Simulation summary

DFT-r2SCAN gives an isolated Ge impurity in vanadium carbide (V8C7) [P4332] a C-site substitutional solution enthalpy of Ge of 4.35 eV, an enthalpy of solution of Ge substituting for C at the solubility limit of 4.35 eV and a relaxation volume of Ge on the C site of 13.1 Å3.
DFT-PBEsol gives an isolated Ge impurity in titanium molybdenum carbide (Ti3MoC3) [Cmcm] a C-site substitutional solution enthalpy of Ge of 2.80 eV, an enthalpy of solution of Ge substituting for C at the solubility limit of 3.77 eV and a relaxation volume of Ge on the C site of 11.4 Å3.
DFT-r2SCAN gives an isolated Ge impurity in zirconium tantalum carbide (ZrTa3C4) [I4/mmm] a C-site substitutional solution enthalpy of Ge of 3.56 eV, an enthalpy of solution of Ge substituting for C at the solubility limit of 3.57 eV and a relaxation volume of Ge on the C site of 13.0 Å3.
DFT-r2SCAN gives an isolated Ge impurity in zirconium vanadium carbide (Zr2V2C3) [C2/m] a C-site substitutional solution enthalpy of Ge of 2.18 eV, an enthalpy of solution of Ge substituting for C at the solubility limit of 3.41 eV and a relaxation volume of Ge on the C site of 11.9 Å3.